Simulation summary

compound & case & functional & remark & 0/-1 trap level above the In$_{0.5}$Ga$_{0.5}$As valence band edge [eV] & E$_c$ − E(0/-1), In$_{0.5}$Ga$_{0.5}$As [eV] & (0/-1) charge transition level above the VBM of amorphous Al$_2$O$_3$ [eV] & depth of the (0/-1) defect level below the conduction band edge of amorphous Al$_2$O$_3$ [eV] \\
\hline
H interstitial near where Al$_2$O$_3$ meets the (110) face of In$_{0.5}$Ga$_{0.5}$As & 8.0 Å into the In0.5Ga0.5As from interface 2, the lower (110) face of In0.5Ga0.5As against Al2O3, bonded to 1 As at charge +1, bonded to 1 Ga at charge -1 & HSE & one site in one model; a metastable level; this method missed its lab check & 0.34 & 0.18 & 3.70 & 1.74 \\